amorphous indium-gallium oxide (1:1 In:Ga), In atom (bonded to 6 O at 2.09 to 2.33 Å), pristine structure from quench run 5 by HSE06 on r2SCAN geometries (remark: such values missed their lab check, which had only other elements; a learned potential made the glass) => QCC C_Q for In-115 185 MHz
a-In–Ga–Zn–O with cation ratio In:Ga:Zn = 5:1:6, In atom (bonded to 5 O; 2.49 Å from the defect) at an O vacancy holding one H (charge +1; as H on metal; the missing O was bonded to 2 In and 1 Ga; nearest metals Ga at 1.8 Å, In at 2.5 Å, In at 2.5 Å, Zn at 3.2 Å and In at 3.6 Å) by LAK on r2SCAN geometries (remark: such values missed their lab check, which had only other elements; a learned potential made the glass) => QCC C_Q for In-115 -271 MHz
amorphous In-Ga oxide (In:Ga = 1:5), In atom (bonded to 6 O at 2.08 to 2.34 Å), defect-free, quenched sample 8 by r2SCAN meta-GGA (remark: such values missed their lab check, which had only other elements; a learned potential made the glass) => QCC C_Q for In-115 236 MHz, EFG asymmetry parameter η 0.79
a-In–Ga–Zn–O with cation ratio In:Ga:Zn = 4:1:1, In atom (bonded to 6 O; to 7 O without the defect; 2.66 Å from the defect) at an O vacancy (charge 0; the missing O was bonded to 4 In; nearest metals In at 1.6 Å, In at 1.9 Å, In at 2.0 Å, In at 2.7 Å and In at 3.6 Å) by HSE06 on r2SCAN geometries (remark: such values missed their lab check, which had only other elements; a learned potential made the glass) => QCC C_Q for In-115 139 MHz